DFT results

Bi2 S2 Se1 (010) (Immm) (8.3 Å thick film) was studied in PBEsol, where its electron affinity χ equals 4.71 eV.

anti-CdCl2-type Cs₂O (112̄0) (R3̄m) (10.3 Å thick film) was studied in PBE0@PBE, where its electron affinity χ equals 0.94 eV. As measured, Cs2O (R-3m) has an electron affinity of 0.6 eV (n-type).